Formula & Symmetry & Case & Functional & Remark & Result \\
\hline
amorphous Si$_{3}$N$_{4}$ with NH$_{2}$ and NH surface densities of 4.3 and 4.3 nm⁻², respectively & - & C atom (in C2H4O; bonded to 3 H and C) of reacted MeCHO (inserted into a surface Si-N bond), coverage 0.86 × 10¹⁴ cm⁻² & r2SCAN on r2SCAN+rVV10 geometries & one small patch, and a learned potential made the glass; the surface is metastable, as it has a lower form; other products may be lower & initial-state Bader charge of C (no core hole) 0.03 e; Bader charge of C with the core hole (hole charge included) -1.13 e; change in adsorbate Bader electron population from the ground state to the core-hole state (overestimates electron transfer) 0.24 \\
the reaction Mo(C2H5)F4* + H* → MoF4* + C2H6* on Mo(110) & - & - & RPBE//rev-vdW-DF2 & this method puts whole depositions too far uphill & reaction energy E$_{rxn}$, non-interacting separate adsorbates -0.41 eV \\
CH$_{2}$CH(ads) → CH$_{2}$C(ads) + H(ads) on the Rh(211) surface & - & - & rev-vdW-DF2 & not checked against measurements & reaction energy E$_{rxn}$, non-interacting separate adsorbates -0.41 eV \\
dissociative electron attachment to gas-phase BOF yielding O⁻ and BF & - & - & PBE0-D3(BJ)//ωB97X-D3(BJ) & not checked against measurements & minimum energy thermochemically required for the reaction at 0 K 6.09 eV \\
K single atom + V_S(top) in free-standing 1T-PtS$_{2}$ monolayer & - & - & rev-vdW-DF2 on r2SCAN+rVV10 geometries & the same calculation in r2SCAN+rVV10 missed its lab check & E$_{ads}$ at the most favorable site, referenced to the isolated atom, positive for binding 2.77 eV; transition-state energy relative to the isolated atom, for passage through the sheet 2.17 eV; energy at the most stable site relative to an adatom on the pristine sheet -0.77 eV; energy relative to an adatom on the pristine sheet at the transition state for passing through 4.18 eV \\
H$_{2}$SO$_{4}$ attack on Si(OH)$_{3}$-OH in water with cleavage of the Si-O bond & - & extra explicit H2O: 3, etchant: 1 mol/L, preassociated, mechanism: associative & r2SCAN-D4/SMD//B3LYP-D4 & this method missed its lab check; the change with temperature is unreliable & log10(k$_{Eyring}$/s⁻¹) per bond at 80 °C with 1 mol/L pre-associated etchant 4.4; log10(k$_{Eyring}$/s⁻¹) per bond at 160 °C with 1 mol/L pre-associated etchant 4.1 \\
gas-phase reaction BiH2(NCO) → BiH + HNCO & - & - & CCSD(T)//PBE0-D3(BJ) & not checked against measurements; spin-orbit coupling is treated only roughly & ΔH(298 K) of reaction 19.6 kJ/mol \\
nickel monosilicide (NiSi) & No. 62 & Al in solid solution, chemical potentials bounded by the elemental phases or spontaneous vacancy formation, competing compounds not considered & optB86b-vdW on r2SCAN geometries & the same calculation in r2SCAN missed its lab check; this route is in doubt & equilibrium activation energy Q for diffusion via Si vacancies in the Ni-rich limit, measured from its lowest-energy site 2.24 eV; activation energy for Si-vacancy-mediated diffusion at equilibrium under Si-rich conditions, referenced to the most stable site 3.22 eV \\